| Formula | Symmetry | Case | Theory | Result |
|---|---|---|---|---|
| Sc$_4$Mn$_4$PbSi$_3$ | I4mm | ↑↓↑↓ spin stacking of (110) planes | hybrid DFT (HSE06) | density of states within about 0.4 eV of the Fermi level 0.429 states/eV per atom; largest spin moment on one atom 4.198 μB; energy relative to the ferromagnetic start 79.10 meV per Mn atom |
| Re$_3$Pt$_{12}$Cu | P4/mmm | [001]–[100] shear strain: +4.5% | r²SCAN+SOC | density of states within about 0.4 eV of the Fermi level 1.043 states/eV per atom |